Crystal, Space group, System, Theory, Remark, Result
Cu2CdO4, I41/a, -, DFT (PBEsol), -, calculated widest gap near the Fermi level 0.346 eV; calculated gap between filled and empty levels 0.346 eV
tin oxide Sn2O3, -, "P_Sn (6-fold site) in a sheet, substituted fraction x = 1/12", HSE06 hybrid DFT, "doubtful: the run may have ended in a false, metastable or unconverged electronic or spin state", work function 3.27 eV
hexagonal intermetallic LaScCu4, "P6/mmm, hexagonal", -, DFT (PBEsol), -, elastic constant C33 99.23 GPa; elastic constant C44 18.37 GPa; Poisson's ratio (Hill average) 0.370; longitudinal speed of sound in a polycrystal 4.173 km/s; transverse speed of sound in a polycrystal 1.893 km/s; elastic Debye temperature 245.1 K
orthorhombic beryllium zinc sulfide BeZnS2, "Pmn21, orthorhombic", -, PET-OMat-S (machine-learned potential), -, volume 17.1 Å³/atom
rhombohedral HfZrCS, "R3m, rhombohedral", "neutral V_Zr, 28-site supercell, all Δμ = 0 relative to the elemental phases", r²SCAN+SOC, doubtful: it includes the strain energy of another functional's geometry, defect formation energy 4.69 eV
Cu8P, I4/mmm, -, HSE06 hybrid DFT, -, calculated band gap 0.00 eV
rhombohedral potassium lead mercury chloride K2PbHgCl6, "R3, rhombohedral", "Sr_K (site 2 of 2), substituted fraction x = 1/6", HSE06 hybrid DFT, -, calculated widest gap near the Fermi level 1.278 eV; calculated gap between filled and empty levels 0.933 eV; net spin moment of the cell 1 μB; largest spin moment on one atom 0.456 μB
tetragonal copper titanium telluride Cu4TiTe4, "I-42m, tetragonal", -, optB88-vdW, -, mean electron mass 0.87 m_e